First-principles data

4H-SiC [P63mc], Bi on Si's site, 4H polytype, hexagonal (h) Si site, charge +1, no free-carrier scattering, 1e20 defects/cm³; HSE06 (partly with r2SCAN force constants) + T-matrix and Boltzmann transport (remark: the same calculation in r2SCAN missed its lab check on dopants that give free carriers; the defect's scattering is probably a little low; from a small supercell, whose images affect the defect strongly); lattice thermal conductivity at 300 K (perpendicular to c): 145 W/(m K); lattice thermal conductivity at 300 K (along c): 127 W/(m K)